First-principles data

Cu2O3 [Fdd2, no. 43] was studied in PET-OMAD-S (machine-learned potential), where its Hill shear modulus equals 47.93 GPa, its modulus of elasticity (Hill average) equals 124.7 GPa, its Poisson's ratio (Voigt–Reuss–Hill average) equals 0.300, its polycrystalline longitudinal sound velocity equals 5.303 km s⁻¹, its S-wave velocity of the polycrystalline material equals 2.833 km s⁻¹ and its Debye temperature (elastic) equals 441.2 K.
BaBiPO6 [P312, no. 149] was studied in MACE-MPA-0 (machine-learned potential), where its Hill shear modulus equals 33.88 GPa, its modulus of elasticity (Hill average) equals 89.41 GPa, its elastic constant C11 equals 178.4 GPa, its elastic constant C12 equals 94.75 GPa, its elastic constant C13 equals 40.11 GPa and its elastic constant C33 equals 96.75 GPa.
Within Stillinger-Weber (force field), Hg4ZnSe2Te3 [R3m] is found to have a Hill shear modulus of 16.56 GPa, a modulus of elasticity (Hill average) of 44.55 GPa, an elastic constant C11 of 69.63 GPa, an elastic constant C12 of 36.57 GPa, an elastic constant C13 of 35.24 GPa and an elastic constant C33 of 79.01 GPa.
Within PBEsol, Ag2MgGeSe2Te2 [C2, no. 5] is found to have a Hill shear modulus of 13.29 GPa, a modulus of elasticity (Hill average) of 36.42 GPa, a Poisson's ratio (Voigt–Reuss–Hill average) of 0.370, a polycrystalline longitudinal sound velocity of 3.467 km s⁻¹ and a S-wave velocity of the polycrystalline material of 1.573 km s⁻¹.